Compound; Space group; Case; Functional; Remark; Static relative permittivity; expt.
GeSi4C5; I-4m2; on the lattice of SnSi4C5; GGA-PBE; -; 10.9; -
HfO2; P42/nmc; -; GGA-PBE; -; 136.7; HfO2 (phase not stated): static permittivity = 25 (298 K)
SrTiO3 (strontium titanate); Amm2, orthorhombic; at p = 6 GPa; GGA-PBEsol; doubtful; 316.0; SrTiO3 (cubic, Pm-3m) at ambient pressure: static permittivity = 300
AlBN2; P-4m2, tetragonal; -; GGA-PBEsol; -; 10.3; -